DFT results

Within HSE06-D3(BJ)//r²SCAN+rVV10 with a ωB97M-V cluster correction, the etch step H(g) → H (on the site's own Si), with the surface's Si-Si parted (the first reaction of H• near the Si-Si back bond of (*Si)(*SiF)SiF2; once the site has reacted with 1 F2) on fluorine-terminated silicon (110) with one Si-F bond per top-layer atom (1.25 nm² surface cell) (remark: not checked against measurements) is found to have an energy of the product state with respect to the non-interacting reactants of -1.28 eV.
Within RPBE//rev-vdW-DF2, an adlayer of atomic N on Rh(100) (1.16 nm² cell) is found to have an average formation energy per adsorbate at a coverage of 0.9 nm⁻², relative to gas-phase N2 of -0.13 eV, an average formation energy per adsorbate at a coverage of 3.4 nm⁻², relative to gas-phase N2 of -0.12 eV, an average formation energy per adsorbate at a coverage of 5.2 nm⁻², relative to gas-phase N2 of -0.08 eV, an average formation energy per adsorbate at a coverage of 6.9 nm⁻², relative to gas-phase N2 of -0.08 eV and an average formation energy per adsorbate at a coverage of 7.7 nm⁻², relative to gas-phase N2 of 0.07 eV.
Within r2SCAN meta-GGA, an O atom (bonded to 2 In and 1 Ga; 3.11 Å from the defect) at an O vacancy (charge 0; the missing O was bonded to 1 In, 1 Ga and 1 Zn; nearest metals Zn at 1.6 Å, Ga at 1.6 Å, In at 2.2 Å, Ga at 3.2 Å and Ga at 3.7 Å) in amorphous oxide with a metal composition of In:Ga:Zn = 3:2:1 (remark: not checked against measurements; a learned potential made the glass; with the core hole its sign may differ) is found to have an initial-state O 1s binding energy relative to the average for oxygen in the defect-free film of -0.16 eV and an initial-state ΔBE(O 1s) vs. the same atom without the defect of -0.13 eV.
Within r²SCAN+rVV10, an isolated Au adatom at the A-type step (square microfacet) of Ir(111) (remark: this method missed its lab check on barriers) is found to have an Ea for hopping on the upper terrace of 0.180 eV, an Ed for hopping along the lower side of the step edge of 0.514 eV, a hopping barrier for interlayer transport down the step, measured from the upper-edge site of 0.088 eV and a saddle-point energy for hopping down the step relative to the terrace-diffusion saddle point of -0.166 eV.